formula  symmetry  method  result
ordered Mg0.5Zn0.5  P63/mmc, no. 194  r2SCAN  magnetic moment 0.00 μB/atom
BaCaSn  Pnma, no. 62  r²SCAN+rVV10  density 4.37 g/cm³; energy above competing phases -58 meV/atom; cohesive energy 3.48 eV/atom